the NbAu₄ (101) surface (I4/mmm) (11.4 Å thin film) was studied in r2SCAN, where its mean NN distance equals 2.795 Å, its film thickness t from the outermost nuclear positions equals 11.18 Å and its shortest interatomic distance equals 2.737 Å.
the Mg₂Ga₂Al₃ (010) surface (C2/m) (10.1 Å thin film) was studied in r2SCAN, where its mean NN distance equals 2.651 Å, its film thickness t from the outermost nuclear positions equals 8.453 Å and its shortest interatomic distance equals 2.515 Å.
A sheet of GeBiTe₃ (P3̄1m) (4-layer stack) was studied in r²SCAN+D3(BJ), where its mean NN distance equals 2.668 Å, its thickness t measured between outermost atomic centres equals 25.90 Å and its mean spacing of neighbouring layers equals 7.293 Å.
the Sr₂MgNiIn₆ (101̄0) surface (P3̄m1) (12.0 Å thin film) was studied in r2SCAN, where its mean NN distance equals 2.840 Å, its film thickness t from the outermost nuclear positions equals 10.24 Å and its shortest interatomic distance equals 2.587 Å.